Ti2Re (space group P-3m1, No. 164), partner: Ag(111) / DFT (r2SCAN) / r2SCAN work of adhesion to Ag(111): 2.56 J m⁻² / r2SCAN wetting ratio with Ag(111): 1.41 / interfacial energy with Ag(111) (r2SCAN): 0.87 J m⁻²